Computed values

Task: estimate the r2SCAN result for Cu2InAlO4 (space group P2/m) (+0.5% biaxial strain in the (100) plane).
Answer: largest O–ligand distance in the first coordination shell 2.183 Å and strain component in the direction normal to (100) -0.515 %

Q: What does r2SCAN give for MoSr₃O₆ (space group No. 14) (P = 4 GPa)?
A: The largest O–ligand distance in the first coordination shell is 1.934 Å and the volume change is -3.138 %.